DFT results

| formula | symmetry | theory | result |
|---|---|---|---|
| TiTaNbIr | F-43m | SevenNet-0 (machine-learned potential) | GH 23.90 GPa; isotropic Young's modulus in the Voigt–Reuss–Hill (VRH) scheme 69.38 GPa; elastic tensor component C11 257.7 GPa; elastic tensor component C12 227.7 GPa; elastic tensor component C44 32.63 GPa; νH 0.451 |
| BaAuZn3 | I4mm | PET-MAD-S 1.6 (machine-learned potential) | GH 17.59 GPa; isotropic Young's modulus in the Voigt–Reuss–Hill (VRH) scheme 47.63 GPa; elastic tensor component C11 87.06 GPa; elastic tensor component C12 26.18 GPa; elastic tensor component C13 48.82 GPa; elastic tensor component C33 68.62 GPa |
| Cd2VO4 | C2/m | HSE12 | GH 41.92 GPa; isotropic Young's modulus in the Voigt–Reuss–Hill (VRH) scheme 114.4 GPa; highest zone-center phonon frequency of the computed cell 740.1 cm⁻¹; maximum local spin moment 0.866 μ_B; νH 0.365; longitudinal sound speed in the polycrystalline material 5.663 km/s |
| Mg2VO4 | C2/m | DFT (PBEsol) | GH 40.20 GPa; isotropic Young's modulus in the Voigt–Reuss–Hill (VRH) scheme 110.2 GPa; maximum local spin moment 0.831 μ_B; νH 0.371; longitudinal sound speed in the polycrystalline material 7.578 km/s; speed of sound (shear waves, polycrystal) 3.427 km/s |
| SnGe7Pb4 | P3m1 | PET-MAD-S 1.6 (machine-learned potential) | GH 21.22 GPa; isotropic Young's modulus in the Voigt–Reuss–Hill (VRH) scheme 55.38 GPa; elastic tensor component C11 75.34 GPa; elastic tensor component C12 33.23 GPa; elastic tensor component C13 30.01 GPa; elastic tensor component C33 89.69 GPa |
| InAl3AsBi3 | Amm2 | PET-MAD-S 1.6 (machine-learned potential) | GH 24.33 GPa; isotropic Young's modulus in the Voigt–Reuss–Hill (VRH) scheme 62.16 GPa; νH 0.278; longitudinal sound speed in the polycrystalline material 3.641 km/s; speed of sound (shear waves, polycrystal) 2.020 km/s; elastic-constant Debye temperature TD 212.7 K |
| Mg3BeN2O | P4/mmm | SevenNet-0 (machine-learned potential) | GH 61.45 GPa; isotropic Young's modulus in the Voigt–Reuss–Hill (VRH) scheme 159.4 GPa; elastic tensor component C11 241.1 GPa; elastic tensor component C12 55.31 GPa; elastic tensor component C13 73.71 GPa; elastic tensor component C33 300.9 GPa |
| ScHfSnN | P-6m2 | SevenNet-0 (machine-learned potential) | GH 43.80 GPa; isotropic Young's modulus in the Voigt–Reuss–Hill (VRH) scheme 119.1 GPa; elastic tensor component C11 216.7 GPa; elastic tensor component C12 114.6 GPa; elastic tensor component C13 115.3 GPa; elastic tensor component C33 162.8 GPa |